DFT results

Calculations on Cs2ThI4Br2 in I4/mmm with HSE06 (remark: doubtful: the cell and its end members may not have kept one structure) yield a Cs₂ThI₆–Cs₂ThBr₆ mixing energy (Fm3̄m endmembers as reference) of 0.903 meV atom⁻¹.